DFT results

[PET-OMat-S (machine-learned potential)] Sc4InN5 in R-3m, #166: B0 = 186 GPa